When randomly placed Cl atoms on C sites in cubic titanium carbide (Fm-3m, no. 225) (concentration 6% on the carbon sublattice, 2.9 per 100 sites overall, frozen ions, orientationally averaged) is calculated with LDA + Kubo-Greenwood on PBEsol geometries (remark: not checked against measurements; the extrapolation to zero broadening is over 20% unsure), the residual electrical resistivity is 69.3 micro-ohm cm and the ρ_res/c (c = defect concentration) is 24 μΩ cm per % of sites.